Simulation summary

Compound, System, Functional, Remark, "Standard deviation of the full EPR spectrum due to In, Ga and H hyperfine splittings [mT]", "Standard deviation of the full EPR spectrum due to In, Ga and H hyperfine splittings excluding the largest-contributing nucleus [mT]", Normalized participation ratio of the spin density (~170-atom cell)
amorphous InGaZnO4 (cooled at 3 K/ps), "O vacancy (charge +1; the missing O was bonded to 1 In, 1 Ga and 1 Zn; nearest metals Ga at 1.6 Å, Zn at 1.8 Å, In at 2.0 Å, Zn at 3.4 Å and In at 3.4 Å)", r2SCAN meta-GGA, not checked against measurements; a learned potential made the glass; this form is never the stable one in HSE06, 245.2, 31.8, 0.060